DFT results

We ran HSE06 on inverse spinel Zn$_{2}$SnO$_{4}$ (Imma) and found that its enthalpy of formation is -1.58 eV atom⁻¹.
When USbSe4 (P21/m) is calculated with r2SCAN+rVV10, the enthalpy of formation is -0.80 eV atom⁻¹.
Experiment gives AuZn (Pm-3m) a formation enthalpy of -46.1 kJ/mol (298 K). We ran r2SCAN on CsCl-type AuZn and found that its enthalpy of formation is -0.22 eV atom⁻¹.
We ran r2SCAN+rVV10 on BaZrTeO6 (P-31c) and found that its enthalpy of formation is -2.58 eV atom⁻¹.
When orthorhombic La$_{4}$AuO$_{4}$I$_{3}$ (Amm2) is calculated with r2SCAN+rVV10, the enthalpy of formation is -2.90 eV atom⁻¹.
We ran r2SCANh on PbHg8Zn7O16 (C2/m) (no spin) and found that its enthalpy of formation is -0.91 eV atom⁻¹.
We ran HSEsol on Cs12Pb11ZnBr24Cl12 (C2/m) (no spin) and found that its enthalpy of formation is -1.47 eV atom⁻¹.
When orthorhombic NiIrGe$_{2}$ (Pmn2$_{1}$) is calculated with r2SCAN, the enthalpy of formation is -0.34 eV atom⁻¹.
When LaAg8Te6 (R-3) is calculated with r2SCAN+rVV10, the enthalpy of formation is -0.35 eV atom⁻¹.
When rhombohedral Cu$_{4}$CdP$_{10}$ (R3m) is calculated with r2SCAN, the enthalpy of formation is -0.12 eV atom⁻¹.
When MnBe2Si (I-4m2) is calculated with r2SCAN, the enthalpy of formation is -0.25 eV atom⁻¹.
When NiSO4 (Cmcm) is measured, the formation enthalpy is -213.6 kcal/mol, or -1.544 eV/atom (298 K, dissociation pressure). When orthorhombic NiSO$_{4}$ (Cmcm) is calculated with r2SCAN+U+rVV10, the enthalpy of formation is -1.51 eV atom⁻¹.
We ran r2SCAN on trigonal Cs$_{2}$HfF$_{6}$ (P$\bar{3}$m1) and found that its enthalpy of formation is -3.72 eV atom⁻¹.
We ran r2SCAN on monoclinic Li$_{12}$Pa$_{3}$NbSe$_{16}$ (C2) and found that its enthalpy of formation is -1.44 eV atom⁻¹.
We ran HSE06+D3 on orthorhombic Cs$_{2}$CeO$_{3}$ (Cmc2$_{1}$) and found that its enthalpy of formation is -2.44 eV atom⁻¹.
We ran r2SCAN on tetragonal Mo$_{2}$Pd$_{3}$ (I4/mmm) and found that its enthalpy of formation is -0.02 eV atom⁻¹.
When Hf4NbN4 (I4/m) is calculated with PBEsol, the enthalpy of formation is -1.65 eV atom⁻¹.
We ran r2SCAN+rVV10 on orthorhombic BiAsSe (Pnma) and found that its enthalpy of formation is -0.19 eV atom⁻¹.
We ran r2SCAN on cubic BaSrCaSeO$_{6}$ (F$\bar{4}$3m) and found that its enthalpy of formation is -2.38 eV atom⁻¹.
When hexagonal Cu$_{73}$Si$_{23}$ (P$\bar{6}$m2) (treated as non-magnetic) is calculated with r2SCAN, the enthalpy of formation is -0.05 eV atom⁻¹.
When rhombohedral K$_{2}$GeTeO$_{6}$ (R3) is calculated with HSE06, the enthalpy of formation is -1.51 eV atom⁻¹.
When Mg2InSbN4 (Pmn21) is calculated with r2SCANh, the enthalpy of formation is -0.44 eV atom⁻¹.
We ran PBEsol on NdPt3 (Pm-3m) and found that its enthalpy of formation is -0.81 eV atom⁻¹.
When orthorhombic Mn$_{5}$Co (Cmmm) is calculated with r2SCAN, the enthalpy of formation is -0.06 eV atom⁻¹.
When rhombohedral NaBiS$_{2}$ (R$\bar{3}$m) is calculated with r2SCAN, the enthalpy of formation is -0.88 eV atom⁻¹.
We ran HSE06 on tetragonal KAlTe$_{2}$ (I4/mcm) and found that its enthalpy of formation is -0.93 eV atom⁻¹.
When orthorhombic CaCuIn$_{3}$ (Pnma) is calculated with r2SCAN+rVV10, the enthalpy of formation is -0.34 eV atom⁻¹.
We ran r2SCAN+rVV10 on HgAlSbTe (R3m) and found that its enthalpy of formation is -0.22 eV atom⁻¹.
We ran r2SCAN on monoclinic W$_{23}$Rh$_{48}$Al (Pm) (treated as non-magnetic) and found that its enthalpy of formation is -0.28 eV atom⁻¹.
When hexagonal Th$_{5}$Tc$_{3}$ (P6$_{3}$/mcm) is calculated with PBEsol, the enthalpy of formation is -0.13 eV atom⁻¹.
When triclinic MnSi$_{8}$As$_{7}$S$_{8}$ (P1) is calculated with r2SCAN+rVV10, the enthalpy of formation is -0.30 eV atom⁻¹.
When Mn2Al2Ge (C2/m) is calculated with r2SCAN, the enthalpy of formation is -0.12 eV atom⁻¹.